| Compound | Case | Functional | Remark | Isotropic ⁷³Ge hyperfine coupling a [MHz] | Axial ⁷³Ge hyperfine coupling b (A∥ = a + 2b) [MHz] |
|---|---|---|---|---|---|
| Ge | C_{Ge}–H_{i}, at the measured lattice, charge 0, spin 1/2, about C3v symmetry, nucleus: Ge with 4 Ge at 2.44 to 2.45 Å, 5.98 Å from the atom with the most spin, mean of 3 alike | DD-PBE0 on HSE06 geometries | the isotropic part lacks core polarization | -11.9 | -1.17 |